At the PBE+D3(BJ) level, a sheet of ZrSeTe (two layers, parallel, Se over Se) shows an a of 3.814 angstrom, a mean NN distance of 2.753 angstrom, a distance between the outermost atomic planes of 9.786 angstrom and a center-to-center interlayer distance of 6.364 angstrom.
According to DFT (r2SCAN), Mg3S2Se4Zn3 [Pmn2_1, orthorhombic] (2:2 superlattice) has a density of 3.865 g/cm3, a mean NN distance of 2.430 angstrom, an a of 4.034 angstrom, a b of 8.099 angstrom, a lattice parameter c of 17.07 angstrom and a mean Zn–neighbor distance (4 nearest neighbors) of 2.429 angstrom.
At the PBE+D3(BJ) level, a two-dimensional (2D) nanosheet of indium sulfide (InS) (bilayer, parallel stacking, S over In) shows an interlayer binding energy of the bilayer of 0.286 J/m2.
According to DFT (LDA), sodium indium selenide (NaInSe2) [I-42d, tetragonal] (remark: doubtful: it includes the strain energy of another functional's geometry) has a ΔHf of -0.80 eV per atom.
According to DFT (PBEsol), ZrAlFe4 [F-43m] (1 + 1 superlattice) has a density of states N(E) averaged over approximately EF ± 0.4 eV of 0.790 states/eV per atom, a spin polarisation near the Fermi level of -3.27 % and a maximum site-projected spin moment of 1.585 Bohr magnetons.
At the DFT (PBE) level, FeMgO8S2 [Amm2, orthorhombic] (2:2 superlattice) shows a ΔHf of -1.60 eV per atom.
According to DFT (PBE), Al2SbAs [Pmn21] (2 + 2 superlattice) has a CBM effective mass of 0.40 m0.
According to DFT (PBEsol), B2InO6Sc [R32, rhombohedral] (2:2 superlattice) (remark: doubtful) has a directionally averaged hole effective mass (harmonic mean) of 1.652 m0.
At the LDA+U level, a two-dimensional (2D) nanosheet of cobalt chloride (CoCl2) (bilayer, 180° twist, Cl above subsurface Cl) shows a net magnetization of 1.00 μB/atom.
At the PBE+D4 level, HgSSeZn [R3m, rhombohedral] (remark: doubtful: it includes the strain energy of another functional's geometry) shows a ΔHf of -0.45 eV per atom.
According to DFT (LDA), aluminum arsenide (AlAs) [P6_3mc, hexagonal] has a density of states N(E) averaged over approximately EF ± 0.4 eV of 0.446 states/eV per atom.
At the SevenNet-l3i5 (machine-learned potential) level, ordered Ta0.5Nb0.5C [P-6m2, hexagonal] shows a ΔHf of -0.17 eV per atom.